Task: estimate the vdW-DF3-opt1 result for a (100) surface slab of scandium telluride (Sc$_{2}$Te) (roughly 8 Å in thickness, outermost Sc sites occupied by Al).
Answer: calculated electronic band gap 0.00 eV

Task: estimate the BLYP result for a Sb$_\text{Pt}$ center in monoclinic CsHPtF$_{6}$ (C2) (sublattice concentration 1/4) (remark: doubtful: it includes the strain energy of another functional's geometry).
Answer: substitution energy E$_{sub}$ -1.81 eV